Calculations on the Pr5Sn3(10-11) surface (space group P63/mcm, no. 193) (terminated by half a layer of Pr over Sn, Pr, PrSn, Pr, Sn and 2 Pr) with r2SCAN yield a displacement of surface praseodymium atoms away from the middle of the slab of -0.37 angstrom. Calculations on the L12 LaSn3(110) surface (terminated by half a layer of Sn over LaSn) with r2SCAN yield a displacement of surface tin atoms away from the middle of the slab of -0.21 angstrom. With r2SCAN, we obtain for the Ta2W(001) surface (space group I4/mmm, no. 139) (terminated by Ta over W) a displacement of surface tantalum atoms away from the middle of the slab of -0.12 angstrom. With r2SCAN, we obtain for the Zr5Pt3(0001) surface (space group P63/mcm, no. 193) (terminated by half a layer of Zr over Zr3Pt3) a displacement of surface zirconium atoms away from the middle of the slab of -0.01 angstrom. With r2SCAN, we obtain for the RbHg2(101) surface (space group Imma, no. 74) (terminated by 2 Hg over Rb) a displacement of surface mercury atoms away from the middle of the slab of -0.08 angstrom. With r²SCAN+rVV10, we obtain for the RbCdBr3(011) surface (space group Pnma, no. 62) (terminated by Br over Cd) a displacement of surface bromine atoms away from the middle of the slab of 0.36 angstrom. Calculations on the SrV2O5(010) surface (space group Pmmn, no. 59) (terminated by O over V, O and SrO) with r²SCAN+U yield a displacement of surface oxygen atoms away from the middle of the slab of 0.02 angstrom. With r2SCAN, we obtain for the HfRuIrGa(100) surface (space group F-43m, no. 216) (terminated by half a layer of RuIr over HfGa) a displacement of surface ruthenium atoms away from the middle of the slab of -0.26 angstrom and a displacement of surface iridium atoms away from the middle of the slab of -0.28 angstrom.